Simulation summary

Crystal  Case  Method  Remark  Vacuum-level difference ΔE<sub>vac</sub> between the two sides (absolute value) [eV]  Ionisation potential shift relative to the clean slab (measured from the bulk valence band maximum, averaged over the two faces) [eV]
slab model of the orthorhombic Pca21 Hf<sub>0.5</sub>Zr<sub>0.5</sub>O<sub>2</sub> (010) surface (free-standing, 6 cation layers)  2 NH<sub>3</sub> adsorbed for every 27 Å² of each face, alternately stacked Hf and Zr planes, polar direction parallel to c  HSE06 on r2SCAN+rVV10 geometries  not checked against measurements; sensitive to the arrangement of H  0.00  -3.28